amorphous InGaZnO_x (In/Ga/Zn molar ratio 1/4/1), Ga atom (bonded to 4 O; 2.77 Å from the defect) at an O vacancy (charge +2; the missing O was bonded to 1 In and 2 Ga; nearest metals In at 2.2 Å, Ga at 2.7 Å, Ga at 2.8 Å, In at 3.3 Å and Ga at 3.5 Å) | HSE06 on r2SCAN geometries (remark: such values missed their lab check; a learned potential made the glass) | quadrupole interaction constant C_Q of the ⁷¹Ga nucleus: 44.4 MHz
amorphous phase of Al₂O₃, reaction Al-O + H2O → Al-OH + H-O of one molecule with one Al-O bond, at one 1.78 Å bond picked as typical, with the attacked Al bonded to 5 O, and the leaving O to 3 Al at angles of 129° and 136° to the bond | r2SCAN+rVV10 (remark: a learned potential made the glass; the attacked bond doesn't fully break) | calculated zone-centre energy gap of the cell at the product geometry: 4.39 eV
reaction CpH* → (Cp)* + H* on Ni/Si-terminated NiSi(010) (axes b < a < c) | harmonic transition-state theory on RPBE//rev-vdW-DF2 | lg(k_fwd/s⁻¹) at 200 °C: 5.1 | lg(k_fwd/s⁻¹) at 300 °C: 6.5 | lg(k_fwd/s⁻¹) at 400 °C: 7.6 | log10 of the site-normalized backward rate constant in s⁻¹ at unit coverages, 300 °C: 6.1 | log10 of the fraction of gas-phase collisions with the surface that lead to reaction at 300 °C: -3.6
anatase-phase TiO₂ in which zirconium replaces 1 of the titanium atoms in 8 formula units, (101) film at 0% biaxial strain, space group P-42m, the ideal anatase cell's axes | r2SCAN+rVV10 (remark: this method missed its lab check; r2SCAN+rVV10 missed a lab check of how strain shifts anatase's soft mode) | soft TO mode frequency for E ∥ a: 99 cm⁻¹ | frequency of the b-polarised soft phonon: 99 cm⁻¹ | soft-mode wavenumber along c: 306 cm⁻¹ | fraction of the a-axis ionic permittivity due to the soft mode: 0.32 | fractional soft-mode contribution to ε_ion along b: 0.32 | soft-mode fraction of the ionic dielectric constant along c: 0.45
gas-phase dissociative ionization e⁻ + WCp(CO)2(NO) → W(CO)2(NO)⁺ + Cp + 2 e⁻ | r2SCAN-D4//ωB97X-D3(BJ) (remark: not checked against measurements) | thermodynamic threshold (T = 0 K): 12.55 eV
beta-gallia, nearest-neighbor Oᵢ–Al_Ga pair, charge +1, spin 1/2, on the Ga site with 6 O at a mean 2.00 Å, about C1 symmetry, nucleus: O with 1 O at 1.31 Å and 2 Ga at 2.06 Å, part of the defect, 1.31 Å from the atom with the most spin | hybrid DFT (HSE06) | ¹⁷O A_iso: -43.1 MHz | anisotropic part b of the ¹⁷O hyperfine interaction (A∥ = a_iso + 2b): -75.6 MHz | nuclear quadrupole coupling constant of ¹⁷O: -13.2 MHz | quadrupole asymmetry parameter: 0.68 | integrated spin magnetization in the atom's Voronoi volume: 0.411 electrons | PAW-sphere s spin population of the atom: 0.008 electrons
a 5-layer stack of GaSe in AbbA CaaC AbbA CaaC AbbA stacking, sites lettered from the bottom, anions in capitals | optB86b-vdW (remark: not checked against measurements) | interlayer spacing between layers 1 and 2 from the bottom (nearest atomic planes): 3.219 Å | interlayer spacing between layers 2 and 3 from the bottom (nearest atomic planes): 3.214 Å | interlayer spacing between layers 3 and 4 from the bottom (nearest atomic planes): 3.214 Å | interlayer spacing between layers 4 and 5 from the bottom (nearest atomic planes): 3.219 Å
baddeleyite-type hafnium dioxide, nearest-neighbor Va_O–Mg_Hf pair, in its lowest form at each charge | hybrid DFT (HSE06) (remark: not checked against measurements) | relaxation volume in charge state 0: -1.7 Å³ | formation energy sensitivity to equibiaxial tensile strain in the (001) plane for the defect with charge 0, ∂E_form/∂ε: 15 meV/% | strain derivative of the defect formation energy under uniaxial tension along [100], charge state 0: -11 meV/%
Ni5Al3 (Cmmm), (111) top surface, current along [1-10], single crystal with fully diffuse surfaces, with the a axis shorter than b | r2SCAN + a Boltzmann size-effect model (remark: not checked against measurements; its bulk resistivity comes from a calculation that missed its lab check) | electrical resistivity as a 5 nm thin film at 295 K: 29.3 μΩ cm | electrical resistivity as a 10 nm thin film at 295 K: 22.4 μΩ cm | electrical resistivity as a 20 nm thin film at 295 K: 18.7 μΩ cm
dissociative (e,2e) ionization of gas-phase TiCl₄(CO) to CO⁺ and neutral TiCl₄ | B2GP-PLYP-D3(BJ)//ωB97X-D3(BJ) (remark: not checked against measurements) | thermodynamic threshold (T = 0 K): 14.05 eV
InGaZnO₄ (amorphous, quench rate = 270 K/ps), Ga atom (neighbours O at 1.84, 1.85, 1.85 and 1.90 Å; nearest metal Ga at 3.05 Å; 4.12 Å from the defect) at an O vacancy (charge +1; the missing O was bonded to 1 In, 1 Ga and 2 Zn; nearest metals Ga at 1.6 Å, Zn at 2.1 Å, In at 2.3 Å, Zn at 2.7 Å and Ga at 3.4 Å) | LAK on r2SCAN geometries (remark: not checked against measurements; a learned potential made the glass; the structure isn't a minimum in HSE06; the isotropic part lacks core polarization; this form is never the stable one in HSE06) | isotropic hyperfine parameter for ⁶⁹Ga: 56.6 MHz | principal hyperfine parameter A_ii(⁶⁹Ga), smallest by absolute value: 51.8 MHz | gallium-69 principal hyperfine parameter A of intermediate magnitude: 52.2 MHz | principal ⁶⁹Ga HFCC (largest in magnitude): 65.7 MHz
gaseous SiOBr⁺, singlet, cation of: bromooxosilicon | ωB97X-D3(BJ) | net atomic charge of silicon in the Hirshfeld scheme: 0.92 e | net atomic charge of oxygen in the Hirshfeld scheme: -0.26 e | net atomic charge of bromine in the Hirshfeld scheme: 0.35 e
aqueous cleavage of the Si-Sb bond of SiH2(OH)-SbH2 (a cluster model of antimony-doped silicon) by HF, 3 further explicit waters, etchant at 1 mol/L, associative path | r2SCAN-D4/SMD//B3LYP-D4 (remark: this method missed its lab check) | ΔG‡(25 °C, largest rise from reactants or any earlier minimum): 49.3 kJ/mol | log10 k (Eyring, per bond, k in s⁻¹, 25 °C, 1 M etchant): 4.2
nickel monoaluminide (Pm3̄m), free-standing 1.07 nm thick (111) film, 13 atomic layers, both faces Al-terminated, with 7.1 F atoms/nm² adsorbed in an ordered layer on the top face, 300 K, current along [1-21] | PBEsol on rescaled r2SCAN geometries (remark: not checked against measurements) | Sharvin conductance per width G_Sh/W at a Fermi-level offset of -0.2 eV: 11.0 G₀/nm | Sharvin conductance per width G_Sh/W at a Fermi-level offset of -0.1 eV: 9.25 G₀/nm | Sharvin conductance per width G_Sh/W at a Fermi-level offset of +0.1 eV: 10.2 G₀/nm | Sharvin conductance per width G_Sh/W at a Fermi-level offset of +0.2 eV: 9.65 G₀/nm
aqueous species Si(C₆H₄O₂)₃²⁻, octahedral, singlet, ligand bound by 6 phenolic O; ligand, in any protonation state: catecholate | ωB97M-V/SMD//B3LYP-D4 with no outer waters | Wiberg bond order from Si to the ligand's phenolic O: 0.51
reaction Si(CH3)3(N(C(CH3)(NCH(CH3)2))(CH(CH3)2))* → iPr-amd* + Si(CH3)3* on Co(0001), iPr-amd: N,N'-diisopropylacetamidinate | harmonic transition-state theory on RPBE//rev-vdW-DF2 (remark: the reactant is unbound in this method, so this means little) | lg(k_fwd/s⁻¹) at 200 °C: -21.1 | lg(k_fwd/s⁻¹) at 300 °C: -15.6 | lg(k_fwd/s⁻¹) at 400 °C: -11.7
amorphous In-Zn mixed oxide with a molar In-to-Zn ratio of 1:3, Zn atom (neighbours O at 1.96, 1.98, 1.99 and 2.05 Å; nearest metal Zn at 2.86 Å; 3.84 Å from the defect) at interstitial H (charge 0; as H on metal; nearest metals Zn at 1.9 Å, Zn at 2.2 Å, Zn at 2.7 Å, Zn at 2.7 Å and Zn at 2.9 Å) | DFT (r2SCAN) (remark: a learned potential made the glass; the isotropic part lacks core polarization; this form is never the stable one in HSE06) | ⁶⁷Zn isotropic hf coupling: 0.3 MHz | principal value of A(⁶⁷Zn) with the smallest magnitude: -0.7 MHz | principal ⁶⁷Zn hyperfine coupling constant of intermediate magnitude: -1.2 MHz | principal ⁶⁷Zn HFCC (largest in magnitude): 2.7 MHz
Ru(0001), with a quarter layer of O in hcp hollows (2×2), reaction Pt(MeCp)Me3 → Pt(MeCp)Me2* + Me* (dissociative adsorption), 1.01 nm² cell | RPBE//r2SCAN+rVV10 (remark: not checked against measurements) | ΔE_ads before reaction (negative if bound): 0.34 eV | E_rxn (product vs. separated reactants): 1.26 eV | energy change from the separated reactants to the product, at the best site located: 0.73 eV
aqueous conversion of [Co(OH)(H2O)5]⁺ (octahedral, quartet) to [Co(OH)(H2O)4]⁺ (trigonal bipyramidal, quartet), balanced by liquid water | ωB97M-V/SMD//B3LYP-D4 with no outer waters (remark: not checked against measurements) | change in standard Gibbs free energy at 25 °C: 5.8 kJ/mol
amorphous InGaZnO_x (In/Ga/Zn molar ratio 3/1/1), Zn atom (neighbours O at 1.91, 1.94 and 2.01 Å; H at 1.70 Å; nearest metal Zn at 2.97 Å; 1.7 Å from the defect) at interstitial H (charge -1; as H on metal; nearest metals Zn at 1.7 Å, In at 1.9 Å, Zn at 2.3 Å, In at 2.7 Å and In at 3.3 Å) | HSE06 on r2SCAN geometries (remark: such values missed their lab check; a learned potential made the glass; usually not the lowest form at this charge; includes a lasting rearrangement of the glass) | ⁶⁷Zn C_Q: -21.9 MHz | η (EFG): 0.78
the gas-phase dissociative electron attachment e⁻ + ScOBr → ScO + Br⁻ | B2GP-PLYP-D3(BJ)//ωB97X-D3(BJ) (remark: not checked against measurements) | thermodynamic threshold (T = 0 K): 0.90 eV
antiparallel bilayer of WS2 on MoS2 midway between AbA BaB and AbA CbC stacking, sites lettered from the bottom, anions in capitals, strained to a common lattice, doped by two symmetric gates, carriers at 300 K, atoms held fixed | DFT (LDA) (remark: not checked against measurements) | electronic free energy relative to AbA BaB stacking with 3×10¹³ holes per cm²: 29.15 meV per unit cell | electronic free energy relative to AbA BaB stacking with 1×10¹³ holes per cm²: 28.14 meV per unit cell | electronic free energy relative to AbA BaB stacking with 0.3×10¹³ holes per cm²: 27.69 meV per unit cell | electronic free energy relative to AbA BaB stacking with no carriers: 27.48 meV per unit cell | electronic free energy relative to AbA BaB stacking with 0.3×10¹³ electrons per cm²: 27.57 meV per unit cell | electronic free energy relative to AbA BaB stacking with 1×10¹³ electrons per cm²: 27.75 meV per unit cell
gaseous WOCl4(NHMe2) | PBE0-D3(BJ) | W-L bond length (L bound through O): 1.672 Å | shortest W-Cl distance, centre to ligand: 2.296 Å | d_max(W-Cl), center to ligand: 2.315 Å | W-L bond length (L bound through N): 2.492 Å | IAO atomic charge at the W centre: 1.54 e | QTAIM atomic charge q(W) at the central atom: 2.72 e
heavily doped GaAs (F-43m) with 3.12% substitution of As by O ([O] = 6.9×10²⁰ cm⁻³), periodic array of neutral dopants, at the undoped r2SCAN lattice, no spin-orbit coupling | LAK on r2SCAN geometries (remark: not checked against measurements; its carriers are neither clearly free nor bound) | valence-band shift ΔE_v relative to the undoped crystal, aligned at the host cores: -0.073 eV | valence-band-edge spectral weight after doping: 92 % | VBM weight on O: 1.1 %